Calculated properties

HfO2 [Pca21], Sr on Hf's site next to a vacancy of O, in its lowest form at each charge by DD-r2SCAN (remark: not checked against measurements) -> relaxation volume in charge state -2 with the Fermi level at the valence band maximum 11.1 Å^3, relaxation volume of the defect with charge -2, electron chemical potential at the CBM 7.5 Å^3, slope of defect formation energy vs. (001) biaxial tensile strain, charge state -2, Fermi level at VBM -204 meV/%, ∂E_form/∂ε for [100] uniaxial loading with free lateral relaxation, tensile strain positive, charge -2, Fermi energy at the VBM -24 meV/%
β-Si3N4, nearest-neighbor Hf_{Si}–V_{N} pair, on the N site with 3 Si neighbours at a mean 1.73 Å, net spin 0 μB at charge +1 and 1 μB at charge 0 by HISS (remark: such values missed their lab check) -> vertical emission energy for radiative electron capture at charge state +1 3.06 eV, vertical defect-to-conduction-band transition energy, initial charge 0 4.95 eV, vertical transition energy for radiative hole capture, initial charge state 0 1.68 eV, vertical optical ionization energy, hole to the valence band, initial charge state +1 3.56 eV
gaseous PbI2, name: lead diiodide by binary-encounter-Bethe (BEB) theory on G0W0 levels//ωB97X-D3(BJ) (remark: not checked against measurements; too low, as an outer core shell is left out) -> total electron ionization cross section at 10 eV 0.524 Å², total electron ionization cross section at 12 eV 2.94 Å², total electron ionization cross section at 15 eV 6.40 Å², total electron ionization cross section at 20 eV 10.5 Å², total electron ionization cross section at 30 eV 14.8 Å², total electron ionization cross section at 50 eV 16.6 Å²
O3 on hydroxylated m-ZrO2(-111) (2.3 terminal OH, 2.3 bridging OH, 2.3 H2O per nm²), coverage 0.75 per nm², intact by RPBE-D3//r2SCAN+rVV10 (remark: not checked against measurements) -> Ead (negative values indicate attraction to the surface) -0.40 eV